compound; symmetry; functional; remark; energy of mixing from ZrSiSe4 and HfSiSe4 in the I41/a structure [meV/atom]
ordered Hf0.5Zr0.5SiSe4; I-4; WC; doubtful: it includes the strain energy of another functional's geometry; 0.446